DFT results

compound, symmetry, system, functional, density of states within about 0.2 eV of the Fermi level [states/eV per atom]
RhBi₂(001), P2₁/c, 6.2 Å slab, r2SCAN meta-GGA, 0.392